DFT results

PBEsol ΔSCF on r2SCAN+rVV10 geometries predicts that an F atom (in F4W; bonded to W; F-W 1.85 Å) of the adsorbed product of the step WF5* → WF4* + F* (earlier: WF6 dissociates at its bond to F) on bare monoclinic HfO2(-111) (coverage 0.76 per nm²) (remark: its lab check passed, but had no case like this; the product may have lower forms; less sure, as electrons probably drifted into a level that the hole pulls down) has a core-level F 1s binding energy (from the vacuum level of the adsorbate-free surface, calibrated to one measured line) of 690.65 eV.